Q: What does DFT-r2SCAN give for NbKS<sub>2</sub> (space group P6<sub>3</sub>/mmc, no. 194)?
A: The average K Bader charge is 0.77 e, the average Nb Bader charge is 1.55 e and the average S Bader charge is -1.16 e.